{"formula": "low-density amorphous structure of InGaZnO4 at 5.53 grams per cubic centimetre", "case": "O atom (of a hydroxyl; neighbours Ga at 1.88 Å (which has 4 O), Zn at 2.09 Å (4 O), Zn at 2.12 Å (5 O); H at 0.976 Å; 0.98 Å from the defect) at interstitial H (charge +1; as a hydroxyl; nearest metals Ga at 2.3 Å, Zn at 2.6 Å, Zn at 2.7 Å, Ga at 2.9 Å and In at 3.1 Å)", "xc": "HSE06 on r2SCAN geometries", "remark": "such values missed their lab check; a learned potential made the glass", "quadrupole coupling C_Q of ¹⁷O [MHz]": -6.00, "field-gradient asymmetry η": 0.77}